Simulation summary

Formula & Space group & System & Theory & Remark & Mean Fermi velocity [10⁵ m/s] \\
\hline
CaIn$_2$Sb & No. 123 & - & LDA & doubtful & 7.419 \\
CsCl-type yttrium antimonide & - & - & HSE06 & doubtful & 4.193 \\
FeSi & Pm-3m & -1.5% uniaxial strain along [001] & N12 & doubtful & 1.792 \\
NbPt$_3$ & No. 139 & +2.4% biaxial strain parallel to (001) & AM05 & - & 4.367 \\
Si$_2$BGe & No. 12 & - & LAK & - & 8.932 \\
InBi$_2$ & No. 191 & uniaxial strain ∥ [1$\bar{1}$00]: -0.8% & PBEsol & doubtful & 10.33 \\
L12 TiNi$_3$ & No. 221 & - & TPSS & - & 1.893 \\
SiPd$_2$ & No. 139 & - & r2SCAN & doubtful & 8.284 \\